First-principles data

Compound; System; Method; Remark; Result
polar o-phase (Pca21) Hf0.25Zr0.75O2 containing uncompensated O vacancies at a site concentration of 6.25%; stress-free, one SQS (Zr24Hf8O60), homogeneous switching, polar layers become spacers and spacers become polar; r2SCAN+rVV10; "not checked against measurements; an electronic state is unsure; a structure wasn't relaxed in its final electronic state"; energy of the polarization-reversed state with respect to the starting state, for a fixed dopant arrangement 16.9 meV per formula unit
La replacing Hf in amorphous HfO2 between ruthenium (0001) electrodes; 2.6 angstrom from the electrode's outer atomic plane at interface no. 1, bonding partners 5 O and 3 Ru, 10.5×10¹³ per square centimetre; DFT (r2SCAN); "one site in one model; includes a wider rearrangement of the stack; only its sign was checked against measurements"; change in electron barrier height, ΔΦB,n (positive = higher EWF) 0.37 eV
surface reaction AlCl2* + NiCl2* ⟶ AlCl3* + NiCl* on the Al/Ni-terminated NiAl(110) slab; -; r2SCAN+rVV10//rev-vdW-DF2; "the same calculation in rev-vdW-DF2 missed its lab check; the saddle is only one stage's, and another may be higher; DFT didn't follow the whole path"; energy barrier measured from the isolated adsorbed reactants 0.39 eV
c-Si; As at a substitutional site neighboring Pt at a substitutional site, charge 0, spin 1/2, about Cs symmetry, nucleus: Si with 4 Si at 2.35 to 2.36 Å, 3.85 Å from the atom with the most spin, mean of 2 alike; hybrid DFT (HSE06); the isotropic part lacks core polarization; "weakest principal silicon-29 hyperfine coupling -25.0 MHz; middle principal silicon-29 HFC value by magnitude -26.8 MHz; largest-magnitude principal value of the ²⁹Si hyperfine tensor -37.5 MHz"